Simulation summary

Within r²SCAN, L12 ScPd3 [Pm-3m] is found to have a Sc–Pd nearest-neighbor distance of 2.81 Å.
Au₆Pd₂Nb [C2/m, No. 12] was studied in r²SCAN, where its Nb–Pd nearest-neighbor distance equals 2.80 Å, its Pd–Au nearest-neighbor distance equals 2.81 Å, its Nb–Au nearest-neighbor distance equals 2.82 Å and its Au–Au nearest-neighbor distance equals 2.83 Å.
GaIn₄S₆ [Cc, No. 9] was studied in r2SCAN+rVV10, where its average In Bader charge equals 1.08 e, its average Ga Bader charge equals 1.31 e and its average S Bader charge equals -0.93 e.
Within r²SCAN, Al₁₀Mn₂Hf [Cmcm, No. 63] is found to have a calculated energy gap of 0.00 eV.